r2SCAN+rVV10//rev-vdW-DF2 predicts that SiN(CH3)2 adsorbed on Si-terminated hexagonal MoSi2(10-11) (remark: the same calculation in rev-vdW-DF2 missed its lab check) has a formation energy (against CH4(g), NH3(g), SiH4(g) and H2(g)) of 0.34 eV.
HSE gives a nearest-neighbor H(i)–H(i) pair in wurtzite AlN (charge -1, spin 1/2, about C3v symmetry, nucleus: H with 3 Al at 2.00 to 2.01 Å, 3 N at 2.14 Å and 1 H at 2.22 Å, part of the defect and with the most spin) (remark: this charge is never the stable one) a principal ¹H hyperfine value (smallest in size) of 1089 MHz, a principal ¹H hyperfine value (middle in size) of 1089 MHz and a principal ¹H hyperfine value (largest in size) of 1094 MHz.
transition-state theory on HSE06-D3(BJ)//r2SCAN+rVV10 gives the reaction [C5H7O2]* + Ru(EtCp)2 → EtCp* + [C5H7O2]Ru(EtCp)* (Ru(EtCp)2 = bis(ethylcyclopentadienyl)ruthenium) at a full inhibitor layer of acetylacetone (enol) (bound by Hacac + OH* → C5H7O2* + H2O; 3.3 per nm²) on amorphous HfO2 with 6.7 OH/nm² (cell footprint 1.19 nm², gas pressure set to 10 Pa) (remark: not checked against measurements; crowded by its periodic images; from a constrained structure, not a true saddle; one patch of a glass that a learned potential made; with estimated vibrations) a log10 of the rate constant of the reaction from the adsorbed state in s⁻¹ (250 °C) of -33.7.
RPBE//rev-vdW-DF2 gives AlCpCl adsorbed on Al/Ir-terminated IrAl(110) (remark: the same calculation in rev-vdW-DF2 missed its lab check) a formation energy (against Al(s), CH4(g), HCl(g) and H2(g)) of 3.67 eV.
ωB97M-V/C-PCM//B3LYP-D4 gives the aqueous cleavage of the Si-P bond of SiH2(OH)-PH2 (a cluster model of phosphorus-doped silicon) by HF (3 further explicit waters, etchant at 1 mol/L, associative path) (remark: this method missed its lab check) a Gibbs energy of the reactant complex relative to the separated reactants (25 °C) of 24.8 kJ/mol, a Gibbs energy of the first transition state relative to the separated reactants (Si-F forms and 2 H transfers, 25 °C) of 62.2 kJ/mol, a Gibbs energy of the intermediate relative to the separated reactants (adduct, 25 °C) of 59.8 kJ/mol and a Gibbs energy of the product complex relative to the separated reactants (25 °C) of -74.3 kJ/mol.
PBE0-D3(BJ) gives the gas-phase reaction Sn(OEt)4 → Sn(OH)(OEt)3 + C2H4 a magnitude of the transition state's imaginary frequency of 1887 cm-1, a C-H distance in the transition state (breaking bond) of 1.389 Å, a O-C distance in the transition state (breaking bond) of 1.893 Å and a O-H distance in the transition state (forming bond) of 1.262 Å.
r2SCAN+rVV10 gives the etch reaction HfF4(s) + 2 HI(g) → HfF2I2(g) + 2 HF(g) of crystalline HfF4 in C2/c an overall reaction energy per atom removed of 3.37 eV.
HSE gives the H interstitial at the interface of coherently strained Si0.5Ge0.5 on Si(001) (depth 4.1 Å in Si (interface 1), bonded to 2 Si in charge state +1 and to 1 Si in charge state -1) (remark: one site in one model; shallow levels aren't counted) a stable charge with the Fermi level at the VBM of Si0.5Ge0.5 of 1 e and a stable charge with the Fermi level at the CBM of Si0.5Ge0.5 of -1 e.